Calculated properties

CdSnO3 in C2/m
functional: GGA-PBEsol
ρ: 6.802 g/cm3
average nearest-neighbour interatomic distance: 2.052 Å
a-axis lattice constant: 11.89 Å
b-axis length: 3.244 Å
lattice parameter c: 7.376 Å
lattice angle β of the conventional cell: 106.7 deg
lab value: CdSnO3 (perovskite type, Pnma): density = 7.615 g/cm³ (X-ray cell volume)

ordered Si₀.₅Ge₀.₅ in P3m1, #156
functional: GGA-PBEsol
minimum optical phonon frequency ω_min at the Γ point (imaginary modes negative): 62.15 cm⁻¹